monoclinic intermetallic Zr₂VCoCu₂ (C2/m, No. 12) / MVS / N(E) within ~0.4 eV of EF 1.025 states/eV per atom
MnP-type palladium monosilicide, titanium replacing palladium (TiPd), 1 in 16 / PBEsol / energy of substitution 0.6 eV
ScGaAl2O6 (P-3m1), (10-10) surface, 8.2 Å film / PBEsol / surface formation energy 1.2 J m⁻²
monoclinic intermetallic Ca₂Ir₂Al₃ (C2/m, No. 12) / PBEsol / enthalpy of formation -0.7 eV per atom
magnesium monoxide, niobium replacing magnesium (NbMg), 6.25% Nb / HSE06 / calculated largest Eg near the Fermi energy 4.215 eV / calculated energy gap between occupied and unoccupied states 1.983 eV / net spin magnetisation per cell 3 μB / largest on-site spin moment 1.689 μB; vs experiment: undoped MgO (Fm-3m): band gap = 8.0 eV (probably optical gap)
orthorhombic W₂MoVO₈ (tungsten molybdenum vanadium oxide) (Cmmm, No. 65), (010) surface plane, 3.4 Å film / PBEsol (remark: doubtful) / degree of spin polarisation around EF 34.39 %
Sr2RhAgN (P4/mmm) / PBEsol / average volume per atom 22 A^3/atom
hexagonal intermetallic CoNi₃ (112̄0) surface (P6̄m2, No. 187), 3.7 Å film / HSEsol (remark: doubtful: it includes the strain energy of another functional's geometry) / surface formation energy 2.0 J m⁻²
triclinic intermetallic LaPdZn₁₁ (P1̄, No. 2) / r²SCAN / N(E) within ~0.4 eV of EF 0.317 states/eV per atom
rhombohedral intermetallic PtPd₂Au (R3̄m, No. 166) / r2SCAN+SOC / N(E) within ~0.2 eV of EF 1.276 states/eV per atom / average band velocity magnitude at EF 3.049 10⁵ m/s
Hf5NbFe4 (P4/mmm), (101) surface, 9.2 Å film / r²SCAN (remark: doubtful: it includes the strain energy of another functional's geometry) / surface formation energy 2.5 J m⁻²
trigonal Sn₅Ge₇ (tin germanide) (P3m1, No. 156), neutral interstitial copper (Cuᵢ), 36-atom cell, Sn-rich / MACE-MPA-0 (machine-learned potential) / formation energy E_f 0.9 eV